Calculated properties

With r²SCAN+rVV10, we obtain for tetrakis(dimethylamido)hafnium adsorbed on a full inhibitor layer of trimethoxy(propyl)silane (bound by Si(nPr)(OMe)3 + H* → SiC5H13O2* + CH4O; 2.8 per nm²) on a-SiO2 with a surface OH coverage of 4.1 per nm² (in-plane cell area 1.45 nm²) (remark: not checked against measurements; one patch of a glass that a learned potential made; the slab has a lower form) an adsorption energy for molecular (undissociated) adsorption, negative if favorable of -0.68 eV.
With rev-vdW-DF2//r²SCAN+rVV10, we obtain for (benzene)(1,3-cyclohexadiene)ruthenium adsorbed on a full inhibitor layer of acetic acid (bound by AcOH + NH2* → C2H3O2* + NH3; 4.3 per nm²), less one molecule per cell, on amorphous Si3N4 with 4.3 NH2 and 4.3 NH per 100 Å² of surface (in-plane cell area 1.16 nm²) (remark: not checked against measurements; one patch of a glass that a learned potential made; the slab has a lower form) an adsorption energy for molecular (undissociated) adsorption, negative if favorable of -0.72 eV.
With optB88-vdW//r²SCAN+rVV10, we obtain for tricarbonyl(trimethylenemethane)ruthenium adsorbed on a full inhibitor layer of methanesulfonic acid (bound by MeSO3H → CH3SO3* + ½ H2; 5.4 per nm²), less one molecule per cell, on Cu(111) (clean surface) (in-plane cell area 1.48 nm²) (remark: not checked against measurements; the reference layer relaxed to a lower form) an adsorption energy for molecular (undissociated) adsorption, negative if favorable of -0.75 eV.
Calculations on HfCl4 adsorbed on a full inhibitor layer of butanal (bound by butanal → C4H7O* + ½ H2; 5.6 per nm²), less one molecule per cell, on clean (100) surface of TiN (in-plane cell area 1.78 nm²) with rev-vdW-DF2//r²SCAN+rVV10 (remark: not checked against measurements; it binds more strongly between the inhibitors) yield an adsorption energy for molecular (undissociated) adsorption, negative if favorable of -0.26 eV.